Calculated properties

- the reaction CH3NHCH2* → CH3NHCH* + H* on Ru(10-11): r²SCAN+rVV10//rev-vdW-DF2 (remark: not checked against measurements) surface reaction energy ΔE, each adsorbate in its own cell -0.38 eV
- reaction Al(acac)(CH3)* → Al(acac)* + CH3* on Mo(321), acac: acetylacetonate: RPBE//rev-vdW-DF2 (remark: this method puts whole depositions too far uphill) surface reaction energy ΔE, each adsorbate in its own cell -0.68 eV
- surface reaction CH3C(CH2)(CH3)NH2_ads → CH3C(CH)(CH3)NH2_ads + H_ads on single-crystal Ni(111): rev-vdW-DF2 (remark: not checked against measurements) surface reaction energy ΔE, each adsorbate in its own cell -0.29 eV
- H-covered Ge(110), reaction SnH4(g) + H* → SnH3* + H2(g) (exchange with a surface group; the two bonds swap partners) at a surface Ge atom, 1.36 nm² cell: rev-vdW-DF2//r²SCAN+rVV10 (remark: not checked against measurements; other bonds change too; the product isn't quite the equation's) ΔE_rxn from the separated reactants to the separated products 0.12 eV, reaction energy ΔE, separated reactants → adsorbed products (before desorption) 0.08 eV, E_des (product) 0.04 eV
- surface reaction C2H5(ads) + O(ads) → CH3CH(ads) + OH(ads) on Ir(111): RPBE//rev-vdW-DF2 (remark: not checked against measurements) surface reaction energy ΔE, each adsorbate in its own cell 0.19 eV
- reaction Al(CH3)(Cp)* → Al(CH3)* + (Cp)* on Al-terminated Al3Ti(110): rev-vdW-DF2 (remark: this method puts whole depositions too far uphill) surface reaction energy ΔE, each adsorbate in its own cell -0.05 eV
- clean W(110) surface, reaction [C5H4N]* + Hf(MeCp)2Me(OMe) → Me* + [C5H4N]Hf(MeCp)2(OMe)* (Hf(MeCp)2Me(OMe) = methoxo(methyl)bis(methylcyclopentadienyl)hafnium) at a full inhibitor layer of pyridine (bound by pyridine → C5H4N* + ½ H2; 4.7 per nm²), less one molecule per cell,, surface cell area 1.48 nm²: r²SCAN+rVV10 (remark: not checked against measurements) reaction energy before product desorption, relative to the separated reactants -0.61 eV
- MoO(NH3)* → MoO(NH2)* + H* on the Mo/N-terminated β-Mo2N(001) surface: r²SCAN+rVV10//rev-vdW-DF2 (remark: this method puts whole depositions too far uphill) surface reaction energy ΔE, each adsorbate in its own cell -1.32 eV
- elementary step CCHCHCCHC* → CHCCHCHC* + C* over Rh(111) in the presence of 3.0 preadsorbed I* per nm², supercell area of 1.01 nm²: rev-vdW-DF2 (remark: not checked against measurements) surface reaction energy ΔE, each adsorbate in its own cell 0.00 eV
- elementary step Ti(NH2)Cl2* → Ti(NH2)Cl* + Cl* at the N/Ti-terminated (100) surface of TiN: r²SCAN+rVV10//rev-vdW-DF2 (remark: this method puts whole depositions too far uphill) surface reaction energy ΔE, each adsorbate in its own cell 0.55 eV
- dissociation of adsorbed Ta(CH2)(CH3)2Cl2 into adsorbed Ta(CH3)2Cl2 and CH2 on the Si-terminated TaSi2(10-12) surface: rev-vdW-DF2 (remark: this method puts whole depositions too far uphill; the surface itself rearranges) surface reaction energy ΔE, each adsorbate in its own cell -0.14 eV
- CH3CH2CH3(ads) → CH3CH2CH2(ads) + H(ads) on Si-terminated NiSi2(111): rev-vdW-DF2 (remark: not checked against measurements) surface reaction energy ΔE, each adsorbate in its own cell -0.38 eV
- the reaction OH* → H* + O* on Si-terminated tetragonal MoSi2(112) precovered with 7.3 O per nm², 1.24 nm² cell: rev-vdW-DF2 (remark: not checked against measurements; the surface itself rearranges; the layer rearranges into a lower form than its reference; the layer has a lower arrangement that the search missed; may include a further rebuilding of the surface) surface reaction energy ΔE, each adsorbate in its own cell -1.13 eV
- Si(100)-2×1 with the dangling bond of every dimer atom saturated by one H, etch step (*Si)2(*SiH)SiF + HF(g) + H2O(g) → (*Si)2SiF2 + *SiH2 + H2O(g) (HF breaking the Si-Si dimer bond, with H2O as the proton's relay; doped with As; As in place of a subsurface Si, two bonds from the site), cell area 1.18 nm²: RPBE//r²SCAN+rVV10 (remark: not checked against measurements; a state is metallic, and so sensitive to the k-mesh; for very heavy doping, and the dopant's effect is uncertain by about 0.1 eV) ΔE (separated reactants → separated products) -0.86 eV, energy of the adsorbed products relative to the separated reactants -0.81 eV, energy required to desorb the volatile reaction product -0.04 eV
- elementary step CH2N* → CH2* + N* at the Ni/Si-terminated (111) surface of NiSi: optB88-vdW//rev-vdW-DF2 (remark: not checked against measurements) surface reaction energy ΔE, each adsorbate in its own cell -0.13 eV
- amorphous silicon nitride with 20 at.% incorporated H (SiN:H, simulated as Si44N62H26), reaction Si-H + H2S → Si-SH + H2 of one molecule with one Si-H bond, one site selected for low TS energy, d(Si–H) = 1.47 Å, attacked Si with 1 H and 3 N neighbors, leaving H with 1 Si: r²SCAN on r²SCAN+rVV10 geometries (remark: the same calculation in r2SCAN+rVV10 missed its lab check on reaction energies; the glass is a bond-switching model) reaction energy ΔE (from the isolated molecule and bare glass, byproduct released as gas, negative if favorable) 0.35 eV
- reaction HCl* → Cl* + H* on Al/Sc-terminated Al3Sc(111) precovered with 8.6 Cl per nm², supercell area of 1.16 nm²: rev-vdW-DF2 (remark: not checked against measurements) surface reaction energy ΔE, each adsorbate in its own cell -1.38 eV
- hydrogenated amorphous SiCN with 39 atomic percent hydrogen (simulated as Si36N22C28H54), reaction Si-N + NH3 → Si-NH2 + H-N of one molecule with one Si-N bond, one representative 1.77 Å bond, attacked Si coordinated by 1 N and 3 C, leaving N by 3 Si at 113° and 119° to that bond: PBE0-D3(BJ) on r²SCAN+rVV10 geometries (remark: the same calculation in r2SCAN+rVV10 missed its lab check on reaction energies; the glass is a bond-switching model) ΔE_rxn (vs. free molecule + empty glass, negative = favourable) 1.20 eV
- reaction Rh(acac)(CO)* → Rh(acac)* + CO* on Si-terminated MnP-type RhSi(011) (axes b < a < c), acac: acetylacetonate: rev-vdW-DF2 (remark: this method puts whole depositions too far uphill) surface reaction energy ΔE, each adsorbate in its own cell -0.02 eV
- C2H4* dissociation into CH2CH* and H* on the Si-terminated C49-TiSi2(021) surface (a < c < b): rev-vdW-DF2 (remark: not checked against measurements) surface reaction energy ΔE, each adsorbate in its own cell -0.06 eV
- the reaction AlH2Cl* → AlH2* + Cl* on Al-terminated Al3Ta(110): r²SCAN+rVV10//rev-vdW-DF2 (remark: this method puts whole depositions too far uphill) surface reaction energy ΔE, each adsorbate in its own cell 0.66 eV
- amorphous SiO2 after drying, with exposed, strained Si and a free OH coverage of 1.4 per nm², reaction BuSH → SBu* + H* (by S-H scission, opening one of the surface's Si-O bonds; BuSH = butanethiol), surface cell area 1.45 nm²: ωB97M-V//r²SCAN+rVV10 (remark: not checked against measurements; one patch of a glass that a learned potential made; the slab has a lower form) reaction energy before product desorption, relative to the separated reactants -1.98 eV
- a-Si2N2O with NH2, OH and NH surface densities of 1.7, 3.4 and 3.4 nm⁻², reaction aniline → NHPh* + H* (by N-H scission, opening one of the surface's Si-N bonds), surface cell area 1.18 nm²: HSE06-D3(BJ)//r²SCAN+rVV10 (remark: not checked against measurements; its edge-sharing tetrahedra may be unusually reactive; one patch of a glass that a learned potential made; the slab has a lower form) reaction energy before product desorption, relative to the separated reactants -0.84 eV
- amorphous Al2O3 with 7.2 OH per 100 Å² of surface, reaction O-H* + AlMe2(OiPr) → O-AlMe2* + iPrOH (AlMe2(OiPr) = isopropoxodimethylaluminium) at a full inhibitor layer of aniline (bound by aniline + OH* → C6H6N* + H2O; 4.5 per nm²), less one molecule per cell,, surface cell area 1.11 nm²: rev-vdW-DF2//r²SCAN+rVV10 (remark: not checked against measurements; one patch of a glass that a learned potential made; the slab has a lower form) reaction energy before product desorption, relative to the separated reactants -0.61 eV, ΔE_rxn (separated reactants → separated products) 0.31 eV